## (111) HgLiNaO₂ surface (Cccm)
r2SCAN results
ionization potential: 4.81 eV

## (201) AgCsI₂ surface (C2/c)
r2SCAN results
ionization potential: 5.51 eV

## Sr3LaMo3O12 (P-1), (001) surface
r²SCAN+U results
ionization potential: 3.60 eV

## (100) VSI surface (C2/m)
r²SCAN+rVV10 results
ionization potential: 5.36 eV